## ZnGe₂HfO₅ (space group P3m1, #156)
rVV10 results
bulk modulus: 51 GPa

## Janus SnSSe (space group P3m1, #156)
optB88-vdW results
bulk modulus: 34 GPa

## InAlAsBi (space group Pmm2, #25)
DFT-PBE results
bulk modulus: 44 GPa

## CuMnRh₂F₁₂ (space group P-1, #2)
PET-OMat-S (machine-learned potential) results
remark: not the ground state
bulk modulus: 29 GPa